DFT results

According to r2SCAN meta-GGA, InGa$_{4}$Al$_{2}$Sb$_{7}$ (No. 160) ((0001) in-plane biaxial strain of -4.5%, no out-of-plane cell relaxation) has a ⟨d$_{NN}$⟩ of 2.597 Å, a shortest center-to-vertex distance in the In coordination polyhedron of 2.693 Å and a first-shell In bond distance (max.) of 2.762 Å.